Computed values

Q: What does optB88-vdW//r²SCAN+rVV10 give for the reaction O-H* + MoCl5 → O-MoCl4* + HCl at a full inhibitor layer of (dimethylamino)trimethylsilane (bound by SiMe3(NMe2) + H* → SiC3H9* + C2H7N; 2.7 per nm²) on amorphous Al₂O₃ with 7.2 OH/nm² (1.11 nm² supercell) (remark: not checked against measurements; one patch of a glass that a learned potential made; the slab has a lower form)?
A: The apparent barrier (transition state vs. separated reactants) is 0.37 eV, the reaction barrier from the adsorbed state is 1.26 eV, the inhibitor-induced shift in transition-state energy (inhibited minus uninhibited surface, each at its best site) is 1.60 eV, the reaction energy with the products still adsorbed, referenced to the separated reactants is 0.05 eV and the reaction energy from the separated reactants to the separated products is -0.35 eV.

Q: What does optB88-vdW//r²SCAN+rVV10 give for the reaction MoO2Cl2 → MoOCl2* + O* at a full inhibitor layer of N,N-dimethylaniline (bound by PhNMe2 → C8H10N* + ½ H2; 2.0 per nm²) on bare Mo(110) surface (1.54 nm² supercell) (remark: not checked against measurements; an unconfirmed saddle)?
A: The apparent barrier (transition state vs. separated reactants) is -2.20 eV, the reaction barrier from the adsorbed state is 0.54 eV and the inhibitor-induced shift in transition-state energy (inhibited minus uninhibited surface, each at its best site) is 2.43 eV.

Q: What does r²SCAN+rVV10 give for the reaction Hf(NMe2)4 → C8H23HfN4* + H* (by C-H scission; Hf(NMe2)4 = tetrakis(dimethylamido)hafnium) at a full inhibitor layer of benzenethiol (bound by PhSH → C6H5* + S* + ½ H2; 2.0 per nm²), less one molecule per cell, on bare W(110) (1.48 nm² cell) (remark: not checked against measurements)?
A: The apparent barrier (transition state vs. separated reactants) is -1.23 eV, the reaction barrier from the adsorbed state is 0.49 eV, the inhibitor-induced shift in transition-state energy (inhibited minus uninhibited surface, each at its best site) is 2.39 eV and the reaction energy with the products still adsorbed, referenced to the separated reactants is -2.33 eV.

Q: What does r²SCAN+rVV10 give for the reaction O-[C6H15Si]* + Ru(EtCp)2 → O-Ru(EtCp)* + [C6H15Si]EtCp (Ru(EtCp)2 = bis(ethylcyclopentadienyl)ruthenium) at a full inhibitor layer of butyl(dimethylamino)dimethylsilane (bound by SiMe2(nBu)(NMe2) + H* → SiC6H15* + C2H7N; 2.1 per nm²) on amorphous SiO₂ with 4.1 OH/nm² (1.45 nm² supercell) (remark: not checked against measurements; from a constrained structure, not a true saddle; one patch of a glass that a learned potential made; the slab has a lower form)?
A: The apparent barrier (transition state vs. separated reactants) is 3.58 eV and the reaction barrier from the adsorbed state is 4.31 eV.

Task: estimate the rev-vdW-DF2//r²SCAN+rVV10 result for the reaction HfCl4 → HfCl3* + Cl* at a full inhibitor layer of (dimethylamino)trimethylsilane (bound by SiMe3(NMe2) → SiC5H14N* + ½ H2; 1.9 per nm²) on bare Ru(0001) surface (1.57 nm² supercell) (remark: not checked against measurements; the inhibitors move aside, over an unknown barrier; the top may be a constrained point on the way into the layer).
Answer: apparent barrier (transition state vs. separated reactants) 0.39 eV and inhibitor-induced shift in transition-state energy (inhibited minus uninhibited surface, each at its best site) 2.71 eV

Q: What does rev-vdW-DF2//r²SCAN+rVV10 give for the reaction [C2H2N3]* + Hf(NMe2)4 → NMe2* + [C2H2N3]Hf(NMe2)3 (Hf(NMe2)4 = tetrakis(dimethylamido)hafnium) at a full inhibitor layer of 1,2,4-triazole (bound by triazole + NH2* → C2H2N3* + NH3; 3.4 per nm²), less one molecule per cell, on amorphous Si₃N₄ with 4.3 NH₂ and 4.3 NH per 100 Å² of surface (1.16 nm² supercell) (remark: not checked against measurements; its edge-sharing tetrahedra may be unusually reactive; one patch of a glass that a learned potential made; the slab has a lower form)?
A: The apparent barrier (transition state vs. separated reactants) is 0.84 eV, the reaction barrier from the adsorbed state is 1.91 eV, the reaction energy with the products still adsorbed, referenced to the separated reactants is -1.43 eV and the reaction energy from the separated reactants to the separated products is -0.75 eV.

Task: estimate the rev-vdW-DF2//r²SCAN+rVV10 result for the reaction Mo(PhEt)2 → Mo(PhEt)* + PhEt* (Mo(PhEt)2 = bis(ethylbenzene)molybdenum) at a full inhibitor layer of ethanol (bound by EtOH → C2H5O* + ½ H2; 6.7 per nm²) on clean TiN(100) surface (1.78 nm² supercell) (remark: not checked against measurements; a structure isn't fully relaxed; a surface atom is drawn up, over an unknown barrier; from a constrained structure, not a true saddle).
Answer: apparent barrier (transition state vs. separated reactants) 8.00 eV and inhibitor-induced shift in transition-state energy (inhibited minus uninhibited surface, each at its best site) 7.80 eV

Task: estimate the ωB97M-V//r²SCAN+rVV10 result for the reaction O-[C6H11]* + HfCp(NMe2)3 → O-Hf(C5H5)(NMe2)2* + [C6H11]NMe2 (HfCp(NMe2)3 = (cyclopentadienyl)tris(dimethylamido)hafnium) at a full inhibitor layer of 3-hexyne (bound by hexyne + H* → C6H11*; 2.5 per nm²), less one molecule per cell, on amorphous HfO₂ with 6.7 OH/nm² (1.19 nm² supercell) (remark: not checked against measurements; an unconfirmed saddle; one patch of a glass that a learned potential made).
Answer: apparent barrier (transition state vs. separated reactants) 0.26 eV and reaction barrier from the adsorbed state 1.49 eV

Task: estimate the optB88-vdW//r²SCAN+rVV10 result for the reaction HfCp2Cl2 → Hf(C5H5)2Cl* + Cl* (HfCp2Cl2 = dichlorobis(cyclopentadienyl)hafnium) on bare Pt(111) surface (1.07 nm² supercell) (remark: r2SCAN+rVV10 missed its lab check on barriers; its electronic state is in doubt; the saddle covers only part of the step; the saddle may be that of another motion).
Answer: apparent barrier (transition state vs. separated reactants) -1.02 eV

Task: estimate the optB88-vdW//r²SCAN+rVV10 result for the reaction Ru(tmm)(CO)3 → Ru(tmm)(CO)2* + CO* (Ru(tmm)(CO)3 = tricarbonyl(trimethylenemethane)ruthenium) at a full inhibitor layer of CF3COOH (bound by CF3COOH → C2O2F3* + ½ H2; 6.1 per nm²), less one molecule per cell, on bare Cu(111) surface (1.48 nm² supercell) (remark: not checked against measurements; a surface atom is drawn up, over an unknown barrier; an unconfirmed saddle; the inhibitors move aside, over an unknown barrier).
Answer: apparent barrier (transition state vs. separated reactants) 1.12 eV, reaction barrier from the adsorbed state 1.97 eV and inhibitor-induced shift in transition-state energy (inhibited minus uninhibited surface, each at its best site) 1.16 eV

Task: estimate the r²SCAN+rVV10 result for the reaction N-H* + MoO2Br2 → N-MoOBr2(OH)* on AlN(0001) with θ(NH₂) = 0.75 and θ(NH₃) = 0.25 per top-layer Al atom (1.00 nm² supercell) (remark: this method missed its lab check on barriers; a lower path may exist; a proton moves first, over the path's highest saddle; other bonds change too; the polar slab has an unscreened field).
Answer: transition-state energy (relative to the separated reactants, after a proton's move) -0.65 eV

Task: estimate the PBE0-D3(BJ) on r²SCAN+rVV10 geometries result for the reaction Si-O + HF → Si-F + H-O of one molecule with one Si-O bond in borosilicate glass (Si₃₀B₈O₇₂ model, Si:B = 15:4) (one site chosen for a low-lying TS, d(Si–O) = 1.63 Å, ∠Si–O–Si = 133°, 4 O on the attacked Si, 2 Si on the leaving O) (remark: barely checked against measurements; the glass is a bond-switching model; probably about 0.2 eV too low, to judge by coupled cluster on molecules).
Answer: reaction barrier measured from the free molecule and the empty glass 0.70 eV and reaction barrier measured from the molecule's most stable state beside the bond 1.15 eV

Task: estimate the rev-vdW-DF2 on r²SCAN+rVV10 geometries result for the reaction Si-H + H2O → Si-OH + H2 of one molecule with one Si-H bond in hydrogenated amorphous silicon carbonitride (a-SiCN:H, 39 at.% H, Si₃₆N₂₂C₂₈H₅₄ cell) (search over bonds of this kind, lowest result) (remark: barely checked against measurements; the glass is a bond-switching model; probably about 0.2 eV too low, to judge by coupled cluster on molecules).
Answer: reaction barrier measured from the free molecule and the empty glass 1.08 eV